## Zn on Hf's site near the interface of amorphous HfO2 on amorphous In3GaZn2O8, 5.8 Å into the amorphous HfO2 from interface 2, at a site bonded to 6 O
HISS results
remark: one site in one model; a metastable level in HSE06; involves a charge at which the stack's own anions bond to each other; the same calculation in HSE06 missed its lab check
0/-1 CTL referenced to the VBM of amorphous In₃GaZn₂O₈: 1.84 eV